Computed values

model 3 of the polar SiO2/4H-SiC interfaces, Si atom (bonded to 4 C at 1.85 to 1.90 Å; 3.6 Å from the defect's centre; 5.8 Å into the 4H-SiC from the interface at the Si face (0001) of 4H-SiC) at interstitial H (charge -1; 7.0 Å into the 4H-SiC from the interface at the C face (000-1) of 4H-SiC) in a stack by HSE06 ΔSCF (remark: atoms' shifts narrowly missed their lab check; one small model of the interface; the frozen core made Si's shifts 12% too large in test molecules) => core-level Si 2p binding-energy shift (relative to the mean line inside the 4H-SiC without the defect) -0.43 eV
SiO2-on-silicon system with (001) substrate orientation, Si atom (bonded to 3 O at 1.63 to 1.65 Å and 1 B at 2.02 Å; bonded to the added B; 0.3 Å into the Si from the interface) at a Si dangling bond (backed by three Si, a model of the Pb1 centre) with B in place of the Si (charge -1; spin moment 1 μB; 1.0 Å into the Si from the interface) in a stack by PBEsol ΔSCF on HSE06 geometries (remark: atoms' shifts narrowly missed their lab check; one small model of the interface; the mean of any spin-split line; the frozen core made Si's shifts 12% too large in test molecules) => core-level Si 2p binding-energy shift (relative to the mean line inside the Si without the defect) 1.28 eV
Si0.5Ge0.5 biaxially strained to match the underlying Si(001) substrate, Si atom (bonded to 2 Si at 2.36 Å and 1 Ge at 2.47 Å; 2.1 Å from the defect's centre; 0.7 Å into the Si from the interface) at a Ge vacancy (charge -1; spin moment 1 μB; 0.7 Å into the Si0.5Ge0.5 from the interface) in a stack by HSE06 ΔSCF (remark: atoms' shifts narrowly missed their lab check; one small model of the interface; the mean of any spin-split line; includes a wider rearrangement of the stack; atoms move off their sites; the frozen core made Si's shifts 12% too large in test molecules; includes this model's interface dipole) => core-level Si 2p binding-energy shift (relative to the mean line inside the Si0.5Ge0.5 without the defect) -0.86 eV
SiO2 on the (001) surface of Si0.75Ge0.25 constrained in plane to the silicon lattice, Si atom (bonded to 3 O at 1.63 to 1.65 Å and 1 Si at 2.38 Å; 2.2 Å from the defect's centre; 0.1 Å into the amorphous SiO2 from the interface) at a Si vacancy (charge 0; 2.0 Å into the Si0.75Ge0.25 from the interface) in a stack by PBEsol ΔSCF on HSE06 geometries (remark: atoms' shifts narrowly missed their lab check; one small model of the interface; the alloy is an ordered stand-in; atoms move off their sites; the frozen core made Si's shifts 12% too large in test molecules; includes this model's interface dipole) => core-level Si 2p binding-energy shift (relative to the mean line inside the Si0.75Ge0.25 without the defect) 2.66 eV, initial-state part of the Si 2p shift (relative to the mean line inside the Si0.75Ge0.25 without the defect) 1.53 eV, final-state (screening) part of the Si 2p shift (relative to the mean line inside the Si0.75Ge0.25 without the defect) 1.13 eV